First-principles data

ordered LaNi$_{2}$Sb$_{1.5}$As$_{0.5}$ (P-4m2, no. 115); r2SCAN; unscreened plasma energy of free electrons 3.56 eV; least unscreened plasma energy over polarisations 2.60 eV; lowest plasmon 15.18 eV; sunlight absorbed by an opaque piece 47 %; daylight through a 10 nm film 29 %; width of hyperbolic range 0.00 eV
delta-Al$_{3}$Pd$_{2}$; r2SCAN; wavelength (dip in reflectance) 410 nm; reflectance (dip in reflectance) 35 %
NbRh$_{4}$Zr$_{5}$ (P4/mmm, no. 123); r2SCAN; unscreened plasma energy of free electrons 4.49 eV; least unscreened plasma energy over polarisations 2.64 eV; lowest plasmon 11.60 eV; plasmonic quality −ε1/ε2 at 633 nm 0.38; sunlight absorbed by an opaque piece 37 %; daylight through a 10 nm film 29 %
Eu5O4(SeO3)2I3 (C2/m); r2SCAN; nearest neighbours (Se–O) 1.67 Å; nearest neighbours (Eu–O) 2.28 Å; nearest neighbours (Eu–I) 3.35 Å
FeKRhSe$_{3}$ (P-1, no. 2); r2SCAN; nearest neighbours (Fe–Se) 2.39 Å; nearest neighbours (Rh–Se) 2.47 Å; nearest neighbours (K–Se) 3.27 Å
MgGa2Al6 (C2/m); r2SCAN; elastic constant (C44) 33.0 GPa; elastic constant (C55) 33.6 GPa; elastic constant (C66) 31.1 GPa; elastic constant (C15) 1.0 GPa; elastic constant (C25) 2.7 GPa; elastic constant (C35) -0.9 GPa
HfSr$_{2}$Te$_{4}$ (Pbam, no. 55); r2SCAN+rVV10; field gradient Vzz (Sr) 3.77 ×10²¹ V/m²; field gradient's asymmetry (Sr) 0.91; quadrupole coupling size (Sr) 27.8 MHz; highest NQR line (Sr) 4.30 MHz; field gradient Vzz (Hf) -16.2 ×10²¹ V/m²; field gradient's asymmetry (Hf) 0.09
CuHf$_{2}$LaN$_{4}$ (Cmcm, no. 63); r2SCAN shifted to the HSE06 gap; refractive index at 589 nm (along a) 3.37; refractive index at 589 nm (along b) 3.01; refractive index at 589 nm (along c) 3.28
beta-FeMoO4; r2SCAN+U; electron density of states mass 6.4 m_e; effective density of conduction states at 300 K 4e+20 per cm³; distance to the next conduction band of its spin 0.07 eV; hole mass 8.9 m_e; hole density of states mass 7.3 m_e; effective density of valence states at 300 K 5e+20 per cm³
BiNb$_{6}$Sn (Pm-3, no. 200); r2SCAN; electrons per atom (filled shells, Bi 6s) 1.4; band centre from the Fermi level (filled shells, Bi 6s) -12.04 eV; electrons per atom (filled shells, Bi 6p) 3.3; band centre from the Fermi level (filled shells, Bi 6p) -4.00 eV
RbVP2O7 (P21/c); r2SCAN+U; net moment 0.18 μB per atom
GaLiPdZr (F-43m, no. 216); r2SCAN; calculated least direct gap 1.39 eV
HgK$_{2}$Se (Fm-3m, no. 225); r2SCAN+rVV10; mean electron mass 0.44 electron masses
Ho$_{5}$In$_{3}$ (I4/mcm, no. 140); r2SCAN; permittivity at 633 nm (ε1) -0.44; permittivity at 633 nm (ε2) 15
Cs$_{2}$HgO$_{4}$Pb (C2, no. 5); r2SCAN; electron density of states mass 0.61 m_e; effective density of conduction states at 300 K 1.2e+19 per cm³; distance to the next conduction band 2.82 eV; hole mass 5.4 m_e; hole density of states mass 9.3 m_e; effective density of valence states at 300 K 7.2e+20 per cm³
LaS$_{3}$V (Pnma, no. 62); r2SCAN shifted to the HSE06 gap; calculated onset above band gap 0.05 eV; onset of direct absorption at 10 per μm 1.54 eV; direct absorption at 589 nm 6.3 per μm; efficiency of an ideal solar cell 0.5 μm thick by direct absorption 29.7 %
CuPd$_{6}$Pt$_{2}$ (C2/m, no. 12); r2SCAN; states at Fermi level with spin-orbit coupling 1.21 per eV per atom
C15 CaIr$_{2}$ (Fd-3m, no. 227); r2SCAN; bulk modulus 181 GPa
YbAu3 (Pmmn); r2SCAN; unscreened plasma energy of free electrons 3.74 eV; plasmonic quality −ε1/ε2 at 633 nm 0.92; sunlight absorbed by an opaque piece 30 %; daylight through a 10 nm film 35 %; mean interband ε2 from 800 to 2500 nm 44
GaRh$_{4}$Sc$_{3}$ (R-3m, no. 166); r2SCAN; nearest neighbours (Sc–Rh) 2.63 Å; nearest neighbours (Rh–Ga) 2.70 Å
NiRh3Pt12 (P4/mmm); r2SCAN; sizes of spin moments (with spin-orbit coupling, Ni) 1.01 μB; sizes of spin moments (with spin-orbit coupling, Pt) 0.23 μB; net spin moment (with spin-orbit coupling) 5.07 μB per formula unit
CsF$_{6}$PdRb$_{2}$ (P2$_{1}$/c, no. 14); r2SCAN; mean Bader basin volume (Cs) 35.2 Å³; mean Bader basin volume (Rb) 27.0 Å³; mean Bader basin volume (Pd) 12.5 Å³; mean Bader basin volume (F) 16.9 Å³
AlPd$_{4}$SrZn$_{2}$ (R-3m, no. 166); r2SCAN; nearest neighbours (Pd–Al) 2.42 Å; nearest neighbours (Pd–Zn) 2.55 Å; nearest neighbours (Sr–Pd) 3.20 Å
rhombohedral Co$_{7}$Th$_{2}$; r2SCAN; nearest neighbours (Co–Co) 2.41 Å; nearest neighbours (Th–Co) 2.84 Å
Sb$_{8}$Se$_{9}$ (R-3m, no. 166); r2SCAN+rVV10; interband ε2 (0.5 eV) 9.3; interband ε2 (0.75 eV) 9.7; interband ε2 (1 eV) 12; interband ε2 (1.25 eV) 16; interband ε2 (1.5 eV) 20; interband ε2 (2 eV) 31
C$_{15}$H$_{8}$F$_{2}$O (Pmn2$_{1}$, no. 31); r2SCAN+rVV10; energy of formation -0.12 eV per atom
MgO$_{5}$SiTi (P1, no. 1); r2SCAN; nearest neighbours (Si–O) 1.62 Å; nearest neighbours (Ti–O) 1.82 Å; nearest neighbours (Mg–O) 1.99 Å
PtSnTh (F-43m, no. 216), 119Sn Mössbauer effect; r2SCAN; isomer shift against CaSnO3 or SnO2 (Sn) 1.82 mm/s; quadrupole splitting (Sn) 0.00 mm/s
Co$_{7}$Hf (P4/mmm, no. 123); r2SCAN; net moment 1.30 μB per atom [measured: Co7Hf (hexagonal): saturation moment per atom = 0.997 μB]
PdTa$_{2}$Te$_{5}$ (Cmcm, no. 63); r2SCAN+rVV10; quadrupole coupling size (Ta) 683 MHz; highest NQR line (Ta) 145 MHz
CoPt$_{4}$ (I4/mmm, no. 139); r2SCAN; elastic constant (C11) 461 GPa; elastic constant (C12) 128 GPa; elastic constant (C13) 195 GPa; elastic constant (C33) 332 GPa; elastic constant (C44) 80.2 GPa; elastic constant (C66) 44.1 GPa
MgGeSb2 (I-42d); r2SCAN+rVV10; electron mass (in the ab plane) 0.26 m_e; electron mass (along c) 0.25 m_e